Crystal, System, Functional, Remark, Result
oxidative attack of H2SO5 in water on the Si–Si bond of SiH2-Si at a (100)-type edge of the hydrogen-terminated Si10 cage model of silicon, "3 more explicit waters, c(etchant) = 1 mol/L, etchant preassembled, oxidation in one step", r²SCAN-D4/SMD//B3LYP-D4, this method missed its lab check, "Gibbs energy of the reactant complex relative to the separated reactants (25 °C) 34.7 kJ/mol; Gibbs energy of the transition state relative to the separated reactants (2 Si-O bonds form, Si-Si breaks, O-O breaks and 2 H transfers, 25 °C) 97.9 kJ/mol; Gibbs energy of the product complex relative to the separated reactants (25 °C) -422.0 kJ/mol"
amorphous Al2O3 on amorphous InGaZn4O7, added Mg atom (bonded to 5 O at 1.95 to 2.17 Å; 2.3 Å into the amorphous InGaZn4O7 from the interface) at Mg on Zn's site with added H (charge +1; 2.2 Å into the amorphous InGaZn4O7 from the interface) in a stack, r²SCAN ΔSCF on HSE06 geometries, atoms' shifts narrowly missed their lab check; one small model of the interface, "core-level Mg 2p binding energy (from the valence band maximum of amorphous InGaZn4O7, calibrated to one measured line) 47.98 eV"
Mo(110) (clean), "band of the antisymmetric C-H stretch of CH3 bonded to Mo and Si (2 modes per cell) at the reacting site before the step Cl* + SiMe3* → SiMe3Cl (earlier: SiMe3Cl dissociates at its bond to Cl), computational cell 1.1 nm² in area", r²SCAN+rVV10, not checked against measurements, "infrared intensity (per cell, field normal to the surface) 0.0 km/mol"
a regular As-As bond with added 2 H near the interface of Al2O3 on As-terminated GaAs(001), "1.0 Å into the GaAs from interface 1, the upper As-terminated (001) face of GaAs against Al2O3", HSE06, one site in one model; one charge is only metastable; the passivant doesn't stay bonded at the defect; the defect moves or rebonds away from this site; its depth differs with its charge; this method missed its lab check, transition level above valence band of GaAs (+2/+1) -1.63 eV